DFT results

| Formula | Symmetry | Case | Theory | Remark | Result |
|---|---|---|---|---|---|
| rhombohedral AlBNP | R3m, rhombohedral | - | r2SCAN meta-GGA | - | lowest Γ-point phonon frequency excluding acoustic modes (imaginary reported as negative) 210.6 1/cm |
| SrBiS2F | - | sheet | DFT-LDA | - | CBM depth below vacuum 4.66 eV |
| orthorhombic Sr3Ni2O5 (strontium nickel oxide) | Immm, orthorhombic | under biaxial strain of -1.2% in the (100) plane | vdW-DF2 | doubtful | density of states within about 0.2 eV of the Fermi energy 0.437 states/eV per atom; near-EF spin polarization -55.37 % |
| hexagonal GeC | P63/mmc, hexagonal | at a pressure of 1.5 GPa | r²SCAN+D3(BJ) | without LO-TO splitting | highest-frequency Γ mode without LO–TO splitting 880 1/cm |